Simulation summary

| Crystal | Symmetry | System | Theory | Remark | Result | experiment |
|---|---|---|---|---|---|---|
| tetragonal Co1 Mg1 Sn1 | P4/nmm | - | DFT (r2SCAN) | doubtful | lowest zone-center optical phonon frequency (negative if imaginary) 94.44 cm-1 | - |
| trigonal Au7 Ni1 Pd1 | P-31m | - | PET-OMat-S (machine-learned potential) | without LO-TO splitting | highest Γ-point phonon frequency 187 cm-1 | - |
| rhombohedral Fe1 Pd1 Se4 | R-3 | - | hybrid DFT (HSE06) | - | calculated energy gap 0.0 eV | - |
| cubic Au1 Fe1 | Pm-3m | - | GAM | not the ground state | magnetization M 1.6 μ_B/atom | - |
| InScGe2O7 | C2 | - | DFT-PBEsol | - | direction-averaged hole mass m_h (harmonic mean) 1.494 m_0; arithmetic mean of the Voigt and Reuss shear moduli 48.85 GPa; Young's modulus (Voigt–Reuss–Hill average) 131.7 GPa; Poisson's ratio ν_H in the Hill approximation 0.348; polycrystalline longitudinal elastic wave velocity v_l 6.507 km/s | - |
| monoclinic Mg1 Pb1 Se2 | C2/m | - | DFT (LDA) | doubtful: it includes the strain energy of another functional's geometry | formation energy per atom -0.9 eV/atom | - |
| CSe2 | P42/mnm | - | M08-SO | - | calculated direct gap E_g,dir 5.179 eV | - |
| monoclinic Pb3 Se4 Sn1 | C2/m | - | LAK | doubtful: it includes the strain energy of another functional's geometry | formation energy per atom -0.6 eV/atom | - |
| C12H12Br4CuN2 | P-1 | at 4 GPa | rVV10 | - | density of states N(E) averaged over approximately E_F ± 0.4 eV 0.077 states/eV per atom | - |
| tetragonal B4 Fe4 Pd1 Pt1 | P4/m | FM state | hybrid DFT (HSE06) | doubtful: it includes the strain energy of another functional's geometry | formation energy per atom -0.1 eV/atom | - |
| Co2PtCu | P4mm | on the lattice of Co2NiCu | hybrid DFT (HSE06) | - | calculated energy gap 0.0 eV | - |
| tetragonal Mn1 Ni4 V5 | P4/mmm | - | MACE-MPA-0 (machine-learned potential) | - | formation energy per atom -0.1 eV/atom | - |
| trigonal Fe1 O6 Ru1 Sr1 | P-31c | under biaxial strain of -4.5% in the (0001) plane, other dimensions fixed | CHGNet 0.3.0 (machine-learned potential) | - | energy relative to the unstrained structure 31.82 meV atom⁻¹; direction-averaged in-plane stress σ_ip (positive for tension) -10.27 GPa | - |
| 15R-silicon carbide | - | +1.6% uniaxial deformation along [1-100] | OFR2 | - | direction-averaged hole mass m_h (harmonic mean) 0.692 m_0 | unstrained SiC (4H, P63mc): hole mass = 1 m_e (300 K) |
| cubic Cr3 Pd1 | Pm-3n | lattice fixed to that of V3Pd | DFT (r2SCAN) | - | compression modulus 152 GPa | - |
| cubic ordered ZrAuAl0.25Ga0.75 | P-43m | +1% uniaxial deformation along [001] | r2SCANh | - | calculated direct gap E_g,dir 1.177 eV; median of the optical transition energies 3.163 eV | - |
| cubic Ga1 Mg1 Ni2 | Pm-3m | - | DFT-PBEsol | - | compression modulus 123 GPa | - |
| orthorhombic Au1 Bi1 Cs2 | Cmcm | +1.5% biaxial strain parallel to (100) | DFT (r2SCAN) | - | mean atomic volume 46 Å³/atom | - |
| orthorhombic Ag5 Pd4 | Immm | - | DFT (r2SCAN) | - | density of states N(E) averaged over approximately E_F ± 0.2 eV 0.369 states/eV per atom | - |
| tetragonal Co4 Mo1 Nb5 | P4/mmm | - | SevenNet-l3i5 (machine-learned potential) | - | arithmetic mean of the Voigt and Reuss shear moduli 27.17 GPa; Young's modulus (Voigt–Reuss–Hill average) 77.91 GPa; elastic stiffness constant C11 217.6 GPa; elastic stiffness constant C12 190.1 GPa; elastic stiffness constant C13 169.7 GPa; elastic stiffness constant C33 276.3 GPa | - |
| wolframite-type nickel tungstate | - | +4.5% strain along [010], no Poisson relaxation | mBEEF | - | magnetization M 0.3 μ_B/atom | - |
| rhombohedral C3 Hf4 O1 | R-3m | - | TM | doubtful: it includes the strain energy of another functional's geometry | formation energy per atom -1.5 eV/atom | - |
| orthorhombic As2 Hg1 | Pna2_1 | - | DFT-PBEsol | - | m_e* 0.09 m_0 | - |
| hexagonal Mo1 N6 Ta1 W4 | P-6m2 | - | PET-MAD-S 1.6 (machine-learned potential) | - | formation energy per atom -0.4 eV/atom | - |
| monoclinic As1 C4 Cr6 P3 Ti2 | Cm | - | DFT-PBEsol | - | mean atomic volume 11 Å³/atom | - |
| hexagonal Co1 Si1 Zr1 | P6_3mc | - | PET-OMat-S (machine-learned potential) | - | lowest zone-center optical phonon frequency (negative if imaginary) 102.3 cm-1 | - |
| tetragonal Ir1 V2 | I4/mmm | - | hybrid DFT (HSE06) | - | calculated energy gap 0.0 eV | Ir1 V2 (phase not stated): band gap = 0 eV (a metal, no gap) |
| tetragonal ordered Hf0.5Ti0.5Zr2Si2 | P4/m | -1% biaxial strain parallel to (001) | DFT (r2SCAN) | - | lattice strain Δd/d_0 of the (001) planes 0.840 % | - |
| cubic Ge1 In2 | Fm-3m | - | DFT-PBEsol | without LO-TO splitting | highest Γ-point phonon frequency 122 cm-1 | - |
| tetragonal Fe4 Ga1 Ti3 | P4/mmm | +4.5% biaxial strain parallel to (001) | SCAN | - | mean atomic volume 13 Å³/atom | - |
| orthorhombic Mo1 Se1 Te1 | Pmn2_1 | - | PET-OMat-S (machine-learned potential) | - | formation energy per atom -0.2 eV/atom | - |
| hexagonal zirconium monoxide | - | under biaxial strain of +1.5% in the (0001) plane, other dimensions fixed | TPSS | - | calculated energy gap 0.0 eV | - |